Computed values

formula, case, theory, remark, shortest bond from adsorbate Cl to surface Ta [Å]
"AlMe2Cl adsorbed on bare cubic TaN(100), distorted", "coverage 0.65 per nm², intact", vdW-DF2, "the thin slab distorts; the surface is metastable, as it has a lower form", 2.65